Computed values

strontium cadmium nitride Sr$_4$Cd$_2$N (I4$_1$/amd) by r²SCAN -> RMS Fermi velocity v$_F$,rms 2.43 10⁵ m/s, a-axis plasma frequency 1.53 eV, plasma energy along the b direction 1.53 eV, plasma frequency for light polarized along c 1.22 eV
radium rhodium phosphide RaRhP (P2$_1$3) by r²SCAN -> RMS Fermi velocity v$_F$,rms 4.12 10⁵ m/s, a-axis plasma frequency 2.26 eV, plasma energy along the b direction 2.26 eV, plasma frequency for light polarized along c 2.26 eV